We ran B2GP-PLYP-D3(BJ)//ωB97X-D3(BJ) on the gas-phase dissociative electron attachment e⁻ + 4-MeOC6H4NH2 → C6H6NO⁻ (SMILES Nc1ccc([O])cc1) + CH3 (parent molecule: 4-methoxyaniline) (remark: not checked against measurements) and found that its thermodynamic threshold energy at 0 K is 0.65 eV.

We ran ωB97M-V//ωB97X-D3(BJ) on the gas-phase dissociative ionization e⁻ + BaI2 → BaI⁺ + I + 2 e⁻ (remark: not checked against measurements) and found that its thermodynamic threshold energy at 0 K is 8.77 eV.

When a free-standing (100) slab of polar orthorhombic (Pca21) ZrO$_2$ with 6 cation layers (polar axis [001], H$_2$O-covered surfaces (3 H$_2$O/26 Å² each)) is calculated with r²SCAN+rVV10 (remark: not checked against measurements; some molecules are loosely bound and turn easily; sensitive to the arrangement of H; the k-mesh can miss a band edge), the EA (bulk band edge, higher-vacuum-level surface) is 2.19 eV and the EA (bulk band edge, lower-vacuum-level surface) is 2.14 eV.

When a free pair of neutral technetium and palladium atoms (CM-frame energies, classical scattering off the repulsive wall of the lowest electronic state found) is calculated with scalar-relativistic MP2 (remark: not checked against measurements; less sure, as one determinant describes the pair poorly; far from CCSD(T), as second order isn't enough), the σ$_m$ at 100 eV is 4.56 Å², the σ$_m$ at 300 eV is 3.05 Å², the σ$_m$ at 1000 eV is 1.80 Å² and the σ$_m$ at 3000 eV is 0.982 Å².

We ran LAK on r²SCAN geometries on a Zn atom (bonded to 3 O and 1 H; to 4 O without the defect; 1.74 Å from the defect) at an O vacancy holding one H (charge +1; as H on metal; the missing O was bonded to 1 Ga and 2 Zn; nearest metals Zn at 1.9 Å, Ga at 1.9 Å, Zn at 2.3 Å, Zn at 3.5 Å and In at 3.6 Å) in amorphous In-Ga-Zn oxide (In:Ga:Zn = 1:1:4) (remark: such values missed their lab check; a learned potential made the glass) and found that its ⁶⁷Zn NQCC (C_Q) is 12.7 MHz.

When Al(N(CH$_3$)$_2$)F$_2$ adspecies on the (110) surface of Al/Co-terminated CoAl is calculated with rev-vdW-DF2, the length of the longest Al-F bond within the adsorbed species is 1.82 Å.

We ran r²SCAN with a full core hole on an O atom (of a hydroxyl; neighbours Ga at 1.93 Å (which has 5 O), In at 2.12 Å (5 O); H at 0.993 Å; 0.99 Å from the defect) at interstitial H (charge +1; as a hydroxyl; nearest metals Ga at 2.4 Å, In at 2.6 Å, In at 2.6 Å, In at 2.9 Å and In at 3.2 Å) in amorphous In-Ga-O with In:Ga = 1:1 (remark: such values missed their lab check; a learned potential made the glass) and found that its shift in the O K-edge absorption threshold with respect to the same atom without the defect is 1.81 eV and its E$_{centroid}$(with defect) − E$_{centroid}$(without defect) for the same atom's O K-edge absorption is 1.03 eV.

We ran PBE0-D3(BJ) on gaseous MoCl3 and found that its dipole moment is 0.00 D, its HOMO level is -7.32 eV, its calculated ΔE$_{HOMO}$-LUMO is 3.84 eV, its zero-point vibrational energy (ZPVE) is 9.2 kJ/mol, its entropy at 298 K and standard pressure is 345 J/(mol K) and its harmonic wavenumber of the most intense infrared absorption is 444 cm⁻¹.

When the aqueous cleavage of the Si-O bond of Si(OH)F2-OSiH3 (a cluster model of SiO2) by water (helped by acetic acid) (3 additional explicit H₂O, etchant at 1 mol L⁻¹, associative reaction path) is calculated with ωB97M-V/SMD//B3LYP-D4 (remark: this method missed its lab check), the gas-phase electronic energy term in the Gibbs free energy barrier ΔG‡ at 25 °C is 27.0 kJ/mol, the continuum solvation contribution to the Gibbs energy of activation at 25 °C is -46.7 kJ/mol, the zero-point component ΔE$_{ZPE}$ of the Gibbs activation energy at 25 °C is 2.3 kJ/mol, the thermal correction to ΔH‡ at 25 °C (ZPE not included) is -2.7 kJ/mol and the entropic barrier −TΔS‡ at 25 °C is 59.7 kJ/mol.

We ran CCSD(T)//ωB97X-D3(BJ) on the gas-phase addition MoOCl3 + HCl → Mo(OH)Cl4 (remark: not checked against measurements; its basis overbinds saddles with such heavy atoms, so the barrier is probably too low) and found that its Δ‡H at 298 K (doublet PES, referenced to separated reactants) is 60.6 kJ/mol.

When tricarbonyl(trimethylenemethane)ruthenium adsorbed on a full inhibitor layer of butylphosphonic acid (bound by BuPO3H2 → PC4H10O3* + ½ H2; 5.6 per nm²) on bare TiN(100) surface (1.78 nm² supercell, gas pressure 10 Pa) is calculated with transition-state theory on rev-vdW-DF2//r²SCAN+rVV10 (remark: not checked against measurements; its electronic state is in doubt; with estimated vibrations), the log10 of the equilibrium fractional coverage by the intact molecule at 250 °C, ignoring reactions is -11.5.

We ran RPBE//rev-vdW-DF2 on Ru(10$\bar{1}$1): cyclo[CH(CH$_2$CH$_3$)CH$_2$CH$_2$CH$_2$CH$_2$]* → cyclo[C(CH$_2$CH$_3$)CH$_2$CH$_2$CH$_2$CH$_2$]* + H* (remark: not checked against measurements) and found that its energy of reaction with all species adsorbed separately is 0.33 eV.